Calculated properties

## Sr2NCl (#166), +2% (0001) biaxial strain, out-of-plane dimension fixed
PBEsol results
calculated band gap E_g: 1.84 eV

## In2TeSe, sheet, uniaxially strained in-plane by +2%, normal to a shortest lattice vector
PW91 results
calculated band gap E_g: 1.12 eV

## SiGe9 (#160)
PBE results
calculated band gap E_g: 0.34 eV

## Al8P5As3 (#6)
PBE results
calculated band gap E_g: 1.68 eV

## GaLiAsCl (#24), pressure: 1.5 GPa
RPBE results
calculated band gap E_g: 1.30 eV

## InTlTe3 (#160)
PBE+D3 results
calculated band gap E_g: 0.00 eV

## Ga3InSe3S (#156)
PBE0@PBE results
calculated band gap E_g: 2.06 eV

## MoWO6 (#99), +1% biaxial strain parallel to (001)
HSE06@PBE results
calculated band gap E_g: 1.79 eV

## MoWO4 (#187)
HSE06@PBE results
calculated band gap E_g: 1.20 eV

## SrCaO2 (R-3m), +2.4% uniaxial strain along [0001], other dimensions held
PBE results
calculated band gap E_g: 3.40 eV

## orthorhombic PtSi
rev-vdW-DF2 results
calculated band gap E_g: 0.00 eV
experiment: band gap 0 eV (B31, a metal, no gap)

## fcc ScH2, +3% (001) biaxial strain, out-of-plane dimension fixed
PBEsol results
calculated band gap E_g: 0.00 eV

## Y2O2Te (#139), +2% biaxial strain parallel to (001)
GW (G0W0@PBE) results
calculated band gap E_g: 2.06 eV

## SnGeSe4, sheet
PBEsol results
calculated band gap E_g: 0.21 eV

## Cd2B2O5 (#2)
PBE results
calculated band gap E_g: 2.45 eV

## ZnNa2Br4 (#62), +1.6% (001) biaxial strain, out-of-plane dimension fixed
PBEsol results
calculated band gap E_g: 3.72 eV